DFT results

rhombohedral ScZnCuO<sub>3</sub> (space group R3m, no. 160) by HSE06 => calculated direct band gap 3.91 eV
tetragonal CdHg<sub>4</sub>Se<sub>5</sub> (space group I-4m2, no. 119) by HSE06 => calculated direct band gap 0.12 eV, calculated fundamental gap including spin–orbit effects 0.00 eV